{"formula": "NaYS2", "sg": "R-3m", "case": "(11-20) surface, 4.0 Å film", "xc": "GGA-PBE", "ionization potential [eV]": 5.64}